DFT results

Crystal, Space group, System, Method, Remark, Result
α-cristobalite SiO2(101) surface with 4.9 single silanol groups per nm², -, "O atom (in C4H13N2OSn; bonded to H and Sn; accepting an H bond from O, donating an H bond to O) of the adsorbed product of the step O-Sn(NMe2)3* + H2O → O-Sn(NMe2)2(OH)* + HNMe2 (earlier: Sn(NMe2)4 binds at O-H and loses NMe2 as HNMe2), adsorbate coverage of 0.61 per nm²", r2SCAN+rVV10, the product may have lower forms, O-H bond distance 0.97 angstrom; O-Sn bond distance 1.98 angstrom; H···acceptor distance of the hydrogen bond accepted from O 1.72 angstrom; H···A contact length of the donated hydrogen bond (A = O) 2.17 angstrom; vertical position with respect to the top non-H surface atom prior to adsorption 1.5 angstrom
H-for-N substitution in a suspended h-BN monolayer, -, -, HSE06, depends on the cell's size; not checked against measurements, formation energy when neutral (from H2 gas and N2 gas) 6.18 eV
a-In–Ga–Zn–O with cation ratio In:Ga:Zn = 4:1:1, -, "O atom (neighbours In at 2.05 Å (which has 5 O), In at 2.07 Å (5 O), In at 2.14 Å (4 O); 2.44 Å from the defect) at an O vacancy (charge 0; the missing O was bonded to 4 In; nearest metals In at 1.6 Å, In at 2.0 Å, In at 2.2 Å, In at 2.6 Å and Ga at 3.7 Å)", LAK on r2SCAN geometries, such values missed their lab check; a learned potential made the glass; it may ionize in a larger cell, C_Q(¹⁷O) 4.58 MHz; quadrupolar asymmetry parameter η_Q 0.39
the Σ15 (5-12)[11-2] symmetric tilt grain boundary in CsCl-type NiAl, -, -, RPBE, not checked against measurements, W_sep 2.76 J/m^2
intralayer Si interstitial in free-standing monolayer 2H-WSe2, -, -, HSE06, the same atoms are lower as another defect; not checked against measurements, binding energy of the free neutral atom to the sheet (positive if bound) 0.83 eV
In-O cleavage by HF(aq) in a model of In silicate (cluster: [In(OH)3-OSi(OH)3]⁻), -, "explicit solvation by 3 further H2O, 1 mol dm⁻³ etchant, mechanism in which the metal first coordinates the new ligand", ωB97M-V/SMD//B3LYP-D4, "this method missed its lab check; includes the metal's uptake of water; the metal may hold too few waters; forms with a further bridge, which can be much lower, were left out", "relative Gibbs energy of the pre-reactive complex (25 °C, separated reactants as zero) -28.7 kJ/mol; Gibbs energy of activation Δ‡G for TS1 measured from the isolated reactants (formation of the In-F bond, 25 °C) -1.2 kJ/mol; free energy of intermediate 1 (bond not yet cleaved, new ligand other than water bound to the metal) at 25 °C with respect to the separated reactants -38.4 kJ/mol; ΔG(separated reactants → TS2) at 25 °C with 2 H transfers in TS2 1.6 kJ/mol; ΔG(separated reactants → Int2) at 25 °C, with the bond still intact and a new ligand other than water on the metal -17.4 kJ/mol; Gibbs energy ΔG of the In–O bond-breaking transition state TS3 at 25 °C referenced to infinitely separated reactants -4.5 kJ/mol"
interstitial fluorine in amorphous gallium zinc oxide (Ga:Zn = 5:1), -, "site where it relaxes to a fluoride ion in charge state -1, F coordinated to two Ga atoms at 1.93 and 1.93 Å, E_F at the CBM, relative to ½F2", r2SCAN, a learned potential made the glass; not checked against measurements; one site in one model, "E_form, charge state -1 -3.38 eV"
S on O's site near the interface of amorphous Al2O3 on monolayer MoS2, -, "1.0 Å into the amorphous Al2O3 from interface 1, at a site bonded to 3 Al, Fermi level at the VBM of monolayer MoS2, against orthorhombic S8 and O2 molecules", HSE06+D3(BJ), one site in one model; includes a wider rearrangement of the stack; not converged with the cell's size; not checked against measurements, E_form(q = +2) 1.44 eV; E_form(q = +1) 2.32 eV
a-In-Ga-O (cation ratio In:Ga = 1:2), -, "H atom (neighbours Ga at 1.67 Å (which has 4 O), In at 2.04 Å (5 O); nearest O at 2.48 and 2.49 Å) at an O vacancy holding one H (charge 0; as H on metal; the missing O was bonded to 3 In and 1 Ga; nearest metals Ga at 1.8 Å, In at 2.2 Å, In at 2.4 Å, In at 2.8 Å and Ga at 3.0 Å)", LAK on r2SCAN geometries, a learned potential made the glass; this form is never the stable one in HSE06, s-projected atomic spin population (PAW sphere) 0.006 electrons
neutral O atom interacting with a neutral Cr atom in vacuum, -, "lowest-energy state found, zero impact parameter, as a function of c.m. collision energy", scalar-relativistic r2SCAN, not checked against measurements, closest-approach distance at 1000 eV 0.3687 angstrom; closest-approach distance at 3000 eV 0.2284 angstrom
a 5-atom Ir cluster on bare monoclinic HfO2(-111), -, "lowest form found, unreacted with the surface", rev-vdW-DF2, the same calculation in r2SCAN+rVV10 missed its lab check, energy per metal atom referenced to the bulk phase of the metal 2.44 eV; cluster binding energy per atom with respect to atoms in vacuum (> 0 if bound) 5.27 eV
formation of SiH2* and iPr-amd* from SiH2N(C(CH3)(NCH(CH3)2))(CH(CH3)2)* on the CoSi(100) surface terminated by Co and Si atoms, -, "iPr-amd: N,N'-diisopropylacetamidinate", harmonic transition-state theory on RPBE//rev-vdW-DF2, -, "log10 of the forward rate constant in s⁻¹ at 200 °C 10.4; log10 of the forward rate constant in s⁻¹ at 300 °C 10.7; log10 of the forward rate constant in s⁻¹ at 400 °C 10.9; log10 of the reverse rate constant in s⁻¹ at 300 °C, per site at unit coverages 5.7"
β-Si3N4(0001) slab terminated by 6.0 NH2 and 6.0 NH per square nanometer of surface, -, "surface N atom (bonded to 2 H and Si, and to Al of the adsorbate; donating an H bond to N; level with the adsorbate-free surface's top heavy atom; one of 2 alike) beside the adsorbed product of the step N-H* + AlCl3 → N-AlCl2* + HCl, adsorbate coverage of 0.67 per nm²", r2SCAN on r2SCAN+rVV10 geometries, the product may have lower forms, initial-state Bader charge of N (no core hole) -1.68 e; Bader charge of N with the core hole (hole charge included) -1.48 e; spread of the N 1s initial-state shifts across like atoms (highest minus lowest) 0.19 eV
hydroxylated wz-ZnO(0001) with 5.6 bridging OH per nm², -, "reaction OH* + EtSH → SEt* + H2O (surface group's replacement), 1.08 nm² supercell", r2SCAN+rVV10, the polar slab has an unscreened field; the product isn't quite the equation's, "change in the reaction energy on including ZPE, for separated reactants going to separated products 0.02 eV"
Si(111) with one H bonded to every outermost Si atom, -, "etch step (*Si)SiH(OH)2 → *SiH + Si(OH)2(g) (Si(OH)2 leaving), 1.15 nm² supercell", r2SCAN+rVV10, -, "ΔE_ZPE for the activation barrier -0.07 eV; zero-point vibrational energy correction to the reaction energy, final state the separated products -0.07 eV"
bixbyite In2O3, "Ia-3, cubic", Ag interstitial, r2SCAN with HSE06 band edges, a lower state may be missing; the carriers may be the host's own; a charge may not be stable, upper limit of the stable charge-state range 3 e